Calculated properties

formula & case & theory & remark & Bader charge on the adsorbate (net) [e] & adsorbate-induced work function change [eV] & upper end of the adsorbate's harmonic vibrational spectrum [cm⁻¹] \\
\hline
CO-precovered (7.8 nm⁻²), Si-terminated NiSi$_2$(111) with adsorbed CH$_3$ & surface cell area 1.15 nm² & rev-vdW-DF2 & the surface itself rearranges; the layer rearranges into a lower form than its reference; the layer has a lower arrangement that the search missed; the layer is metastable & -0.59 & -0.09 & 3031 \\